Calculated properties

Within r²SCAN with spin–orbit coupling, holes in CsPbF3 (R3c) is found to have a highest power factor normalised by the relaxation time at 600 K with a Seebeck coefficient of magnitude no less than 100 microvolts per K of 9.4 ×10¹⁰ W/(m K² s) and a highest power factor normalised by the relaxation time at 900 K with a Seebeck coefficient of magnitude no less than 100 microvolts per K of 20 ×10¹⁰ W/(m K² s). Electrons in Ca4LaO(BO3)3 (Cm) was studied in HSE06 with spin–orbit coupling, where its highest power factor normalised by the relaxation time at 300 K with a Seebeck coefficient of magnitude no less than 100 microvolts per K equals 6.1 ×10¹⁰ W/(m K² s). Electron carriers in Ga2SiSe (I-42d, No. 122) was studied in HSE06 with spin–orbit coupling, where its peak τ-scaled power factor σS²/τ at 300 K equals 17 ×10¹⁰ W/(m K² s), its peak τ-scaled power factor σS²/τ at 600 K equals 61 ×10¹⁰ W/(m K² s) and its peak τ-scaled power factor σS²/τ at 900 K equals 120 ×10¹⁰ W/(m K² s). P-type conduction in germanous oxide (Pmn2_1, No. 31) was studied in r²SCAN with spin–orbit coupling, where its peak τ-scaled power factor σS²/τ at 300 K equals 7.2 ×10¹⁰ W/(m K² s), its peak τ-scaled power factor σS²/τ at 600 K equals 21 ×10¹⁰ W/(m K² s) and its peak τ-scaled power factor σS²/τ at 900 K equals 38 ×10¹⁰ W/(m K² s). P-type conduction in CuCd2InS4 (I-42m, No. 121) was studied in HSE06 with spin–orbit coupling, where its peak τ-scaled power factor σS²/τ at 300 K equals 17 ×10¹⁰ W/(m K² s), its peak τ-scaled power factor σS²/τ at 600 K equals 43 ×10¹⁰ W/(m K² s) and its peak τ-scaled power factor σS²/τ at 900 K equals 63 ×10¹⁰ W/(m K² s). Electron carriers in SrSnS3 (Pnma, No. 62) was studied in r²SCAN with spin–orbit coupling (remark: The undoped crystal's own electrons and holes change the coefficient by 10 μV/K or more up to 10¹⁸ per cm³ at 900 K, and the second set's often at heavier doping and lower temperature too. Those values hang on the gap, and on giving electrons and holes the same relaxation time. r2SCAN usually makes a gap too narrow. HSE06 gives these bands a gap of 1.61 eV), where its peak τ-scaled power factor σS²/τ at 300 K equals 9.2 ×10¹⁰ W/(m K² s), its peak τ-scaled power factor σS²/τ at 600 K equals 21 ×10¹⁰ W/(m K² s) and its peak τ-scaled power factor σS²/τ at 900 K equals 32 ×10¹⁰ W/(m K² s). Within r²SCAN with spin–orbit coupling, electron carriers in ScAs3O9 (Cc, No. 9) is found to have a peak τ-scaled power factor σS²/τ at 300 K of 3.2 ×10¹⁰ W/(m K² s), a peak τ-scaled power factor σS²/τ at 600 K of 8.2 ×10¹⁰ W/(m K² s) and a peak τ-scaled power factor σS²/τ at 900 K of 13 ×10¹⁰ W/(m K² s). Holes in BaSi7N10 (Pc) was studied in r²SCAN with spin–orbit coupling, where its peak τ-scaled power factor σS²/τ at 300 K equals 11 ×10¹⁰ W/(m K² s), its peak τ-scaled power factor σS²/τ at 600 K equals 17 ×10¹⁰ W/(m K² s) and its peak τ-scaled power factor σS²/τ at 900 K equals 19 ×10¹⁰ W/(m K² s). Holes in rock-salt CsH (Fm-3m) was studied in r²SCAN with spin–orbit coupling, where its peak τ-scaled power factor σS²/τ at 300 K equals 14 ×10¹⁰ W/(m K² s), its peak τ-scaled power factor σS²/τ at 600 K equals 37 ×10¹⁰ W/(m K² s) and its peak τ-scaled power factor σS²/τ at 900 K equals 64 ×10¹⁰ W/(m K² s). Within r²SCAN with spin–orbit coupling, p-type conduction in YAgMgTe3 (P2_1/m, No. 11) (remark: The undoped crystal's own electrons and holes change the coefficient by 10 μV/K or more up to 10¹⁸ per cm³ at 600 K and up to 10¹⁹ at 900 K, and the second set's often at heavier doping and lower temperature too. Those values, of which some even have their sign reversed, hang on the gap, and on giving electrons and holes the same relaxation time. r2SCAN usually makes a gap too narrow. HSE06 gives these bands a gap of 0.89 eV) is found to have a peak τ-scaled power factor σS²/τ at 300 K of 4.1 ×10¹⁰ W/(m K² s), a peak τ-scaled power factor σS²/τ at 600 K of 12 ×10¹⁰ W/(m K² s) and a peak τ-scaled power factor σS²/τ at 900 K of 20 ×10¹⁰ W/(m K² s). Within r²SCAN with spin–orbit coupling, p-type conduction in YHfSbO6 (P-31c, No. 163) (remark: The holes are so heavy that they may hop rather than move in bands, which the calculation assumes) is found to have a peak τ-scaled power factor σS²/τ at 300 K of 26 ×10¹⁰ W/(m K² s), a peak τ-scaled power factor σS²/τ at 600 K of 30 ×10¹⁰ W/(m K² s) and a peak τ-scaled power factor σS²/τ at 900 K of 28 ×10¹⁰ W/(m K² s). Within HSE06 with spin–orbit coupling, electrons in BaMg(SO4)2 (R-3) is found to have a highest power factor normalised by the relaxation time at 300 K with a Seebeck coefficient of magnitude no less than 100 microvolts per K of 2.9 ×10¹⁰ W/(m K² s), a highest power factor normalised by the relaxation time at 600 K with a Seebeck coefficient of magnitude no less than 100 microvolts per K of 8.5 ×10¹⁰ W/(m K² s) and a highest power factor normalised by the relaxation time at 900 K with a Seebeck coefficient of magnitude no less than 100 microvolts per K of 22 ×10¹⁰ W/(m K² s).